Simulation summary

Q: What does HSE06, as a correction to r2SCAN give for a (10-10) slab of hexagonal rubidium trifluorozincate?
A: The electron affinity (EA) from the HSE06 hybrid functional is 1.29 eV and the ionization energy of the lowest-energy surface (HSE06) is 8.03 eV.

Q: What does HSE06, as a correction to r2SCAN give for a (001) slab of RaBa3SrO9 [I4mm]?
A: The electron affinity (EA) from the HSE06 hybrid functional is 1.79 eV.